First-principles data

According to an optimally tuned hybrid with spin-orbit coupling, the silver magnesium tin selenide Ag2MgSnSe4 (space group I-4) has a computed E_g of 1.65 eV.
According to DFT-HSE06, BaSO4 (space group Pnma) has a computed E_g of 8.06 eV.
At the r2SCAN+rVV10 level, WIn3Al8Sb12 (space group P1) shows a computed E_g of 0.24 eV.
According to DFT-HSE06, the cesium neodymium mercury telluride CsNdHgTe3 (space group Cmcm) (remark: 4f levels left out) has a computed E_g of 1.70 eV.
According to r2SCAN+rVV10, Mg3TeSe2 (space group Cmc2_1) has a computed E_g of 3.15 eV.
According to r2SCAN+U+rVV10, pyrochlore Y2Mn2O7 has a computed E_g of 1.73 eV.
According to DFT-HSE06, the strontium lanthanum tin oxide SrLa2SnO6 (space group R-3) has a computed E_g of 5.36 eV.
According to HSE06+D3, ZnAl2GeN4 (space group I-42m) has a computed E_g of 4.43 eV.
According to DFT-HSE06, KHS2O7 (space group P2_1/c) has a computed E_g of 7.58 eV.
At the DFT-r2SCAN level, the Gd-Cu-Au compound GdCu4Au (space group F-43m) shows a computed E_g of 0.00 eV.
At the DFT-HSE06 level, the lithium holmium sulfide LiHoS2 (space group R-3m) (remark: 4f levels left out) shows a computed E_g of 2.81 eV.
According to DFT-HSE06, Ca3Zn3Te2O12 garnet has a computed E_g of 4.30 eV.